Task: estimate the r2SCAN+rVV10 on rev-vdW-DF2 geometries result for an ordered monolayer of the thiol C7H8S (R-SH → RS* + H*, R = benzyl, H* on a surface anion) on bare monoclinic WO₃(001) substrate (1.84 molecules/nm², 1 per cell) (remark: this kind of calculation missed its lab check; such changes were mostly too negative; protons moved, so the layer isn't quite the equation's product).
Answer: change in work function after coating, taken as the vacuum-level step with band bending neglected -1.28 eV

Q: What does r2SCAN+rVV10 give for the reaction O-Sn(NMe2)3* + N2H4 → O-Sn(NMe2)2(NHNH2)* + HNMe2 (co-reactant's ligand exchange; following O-H* + Sn(NMe2)4 → O-Sn(NMe2)3* + HNMe2; the grafted Sn is bonded to one O of the surface) on hydroxylated α-cristobalite SiO₂(101) (single silanols, 4.9 OH/nm²) (periodic cell with a 1.63 nm² cross section)?
A: The μ_after − μ_before for the surface in this step (per cell, outward component, without any gaseous product) is 0.17 e Å.

Q: What does LC-ωPBE-D3(BJ)/SMD//B3LYP-D4 give for the aqueous oxidation of the Ge-Si bond of Ge(OH)3-SiH3 (a cluster model of SiGe) by H2O2 with HF (3 further explicit waters, etchant at 1 mol/L, its parts already together, multistep oxidation) (remark: this method missed its lab check)?
A: The G_rel of the product complex (25 °C, reference: infinitely separated reactants) is -429.0 kJ mol⁻¹.

Task: estimate the r2SCAN+rVV10 on rescaled r2SCAN geometries result for interstitial C in Ti2AlN [P63/mmc] (C takes a site of N and pushes that atom out, under 1 bar each of CH4 and H2, if no compound forms) (remark: not checked against measurements; the lowest interstitial has a host atom off its site, which may take a high barrier to reach; in the undisturbed crystal it would dissolve less, bind to vacancies more strongly and perhaps move faster; beyond the dilute limit, so only a formal value).
Answer: log10 of the carbon solubility (atoms per host atom) at 800 °C -0.1

Q: What does r2SCAN molecular dynamics give for one impact of a neutral 25 eV Ar atom on aminated monoclinic HfO₂ (001) carrying 3.8 μ-NH₂ per nm² plus 3.8 μ-OH per nm² (normally incident, aim offset 0.1 Å from the highest Hf atom, line passing H (1.2 Å above the top) at 1.90 Å and N (0.4 Å above the top) at 1.82 Å, slab 0 K, depth origin at the host's highest atom, increasing downward, negative above) (remark: one trajectory, not a mean)?
A: The projectile depth in the 1.2 fs snapshot is -3.56 Å, the projectile depth in the 7.1 fs snapshot is -2.91 Å, the projectile depth in the 13 fs snapshot is -2.27 Å, the projectile depth in the 19 fs snapshot is -1.63 Å, the projectile depth in the 25.1 fs snapshot is -1.02 Å and the projectile depth in the 32 fs snapshot is -0.61 Å.

Task: estimate the ωB97M-V//r2SCAN+rVV10 result for the reaction Zr* + 4 F* + 3 NH3(g) → ZrF(NH2)3(g) + 3 HF(g) at the added Zr atom (originally bonded to 6 F) on β-ZrF₄(100) with one extra ZrF₄ unit (lateral cell area of 1.54 nm²) (remark: r2SCAN+rVV10 missed its lab check on which materials etch).
Answer: energy change of the overall reaction per etched atom 5.79 eV

Task: estimate the r²SCAN result for an O atom (bonded to 4 Zn; 2.71 Å from the defect) at an O vacancy holding two H (charge +2; as one H on metal and a hydroxyl; the missing O was bonded to 3 In and 1 Zn; nearest metals In at 2.2 Å, In at 2.4 Å, Zn at 2.5 Å, In at 3.1 Å and In at 3.2 Å) in amorphous In-Ga-Zn oxide (In:Ga:Zn = 1:3:6) (remark: such values missed their lab check; a learned potential made the glass).
Answer: ¹⁷O QCC (C_Q) 2.42 MHz and quadrupolar asymmetry parameter η_Q 0.58

Task: estimate the DLPNO-CCSD(T)/CBS//B3LYP-D4 plus ωB97M-V/SMD solvation result for the aqueous cleavage of the Si-O bond of Si(CH3)2-O in the ring Si(CH3)2O(SiH2O) (a cluster model of a low-k organosilicate) by acid hydrolysis with H3O⁺ (microsolvated by 3 extra waters, 1 mol/L etchant, associative route) (remark: this method missed its lab check; probably too high, as the hydronium must stay beside the bond).
Answer: G(reactant complex) − G(separated reactants) at 25 °C 39.4 kJ mol⁻¹, activation free energy from the separated reactants to the first transition state (Si–O bond formation) at 25 °C 50.7 kJ mol⁻¹, ΔG(INT) vs. separated reactants (adduct, 25 °C) 50.6 kJ mol⁻¹, free energy of the second transition state (Si–O bond breaking and hydrogen transfer) with respect to the isolated reactants at 25 °C 53.5 kJ mol⁻¹ and G_rel of the product complex (25 °C, reference: infinitely separated reactants) -54.3 kJ mol⁻¹

Task: estimate the HSE06//r2SCAN+rVV10 result for structurally rearranged NH₂- and NH-functionalized amorphous Si₃N₄ that has adsorbed 3.4 HF molecules per square nanometer (lateral cell area of 1.16 nm²) (remark: a rebuilt layer, which a real surface needn't reach; one patch of a glass that a learned potential made; the starting surface has a lower form).
Answer: E_vac(modified) − E_vac(unmodified), each relative to the potential deep in the slab -0.14 eV

Task: estimate the r²SCAN result for a substitutional Na impurity at the Nb site in Nb₂N [P-31m, #162] (rich limits from the elemental reference phases or the onset of spontaneous vacancy formation, neglecting secondary compound phases) (remark: not checked against measurements).
Answer: solution energy of Na under Nb-rich conditions, relative to bulk Na 2.50 eV and solution energy of Na under N-rich conditions, relative to bulk Na 0.92 eV

Task: estimate the ωB97M-V//ωB97X-D3(BJ) result for the homogeneous gas reaction in which RhCl₃ oxidatively adds H₂O to afford RhH(OH)Cl₃ (remark: this method missed its lab check on transition metals' reaction enthalpies; a ground state's spin is unsure; a species has a lower, rearranged form).
Answer: Δ_rH(298 K) 131.0 kJ mol⁻¹, reaction Gibbs energy Δ_rG at 100 °C and 1 bar 181.4 kJ mol⁻¹, reaction Gibbs energy Δ_rG at 200 °C and 1 bar 194.6 kJ mol⁻¹, reaction Gibbs energy Δ_rG at 300 °C and 1 bar 207.4 kJ mol⁻¹ and reaction Gibbs energy Δ_rG at 400 °C and 1 bar 220.0 kJ mol⁻¹

Task: estimate the r2SCAN+rVV10 result for the reaction B-C + CH3OH → B-OCH3 + H-C of one molecule with one B-C bond in amorphous SiBCN containing 8 atomic percent hydrogen (modeled as Si₂₈B₂₄N₅₄C₈H₁₀) (at one 1.64 Å bond picked for a low transition state, with the attacked B bonded to 1 N and 2 C, and the leaving C to 2 B and 2 Si at angles of 91°, 117° and 121° to the bond, in the product) (remark: the glass is a bond-switching model; the molecule splits at another bond first).
Answer: B–C distance for the scissile bond (attacked to departing atom) 3.01 Å, B–O_mol distance at the attacked B 1.37 Å, r(O_mol···H_transferred) 2.55 Å and separation between the departing carbon and the hydrogen being transferred 1.10 Å